Computed values

- CaMgSbI (R-3m): PBEsol+D3 (remark: doubtful: it includes the strain energy of another functional's geometry) formation energy -1.25 eV/atom
- FrRb2Au3 (P4/mmm), neutral Fr vacancy, 24-atom cell, from the pure elements: r2SCAN formation energy 2.96 eV
- Ti2SnO6 (P-31m), Zr substituting for Ti, 1 in 6: HSE06 computed widest gap near the Fermi level 3.481 eV, computed gap between filled and empty levels 3.481 eV
- Y2PdAg (P4/mmm), neutral Pd vacancy, 32-atom cell: HISS density of states within about 0.4 eV of the Fermi level 0.577 states/eV per atom